- Y2ZrGa9 (space group P4/mmm): DFT (r2SCAN) N(EF) 0.33 per eV per atom
- Hg3RuO2F6 (space group P-3m1): r2SCAN+rVV10 Ru-site Vzz -24.5 ×10²¹ V/m², ηQ(Ru) 0.00, magnitude of CQ(Ru) 273 MHz, highest NQR transition frequency for Ru 81.9 MHz, O-site Vzz -11.5 ×10²¹ V/m², ηQ(O) 0.00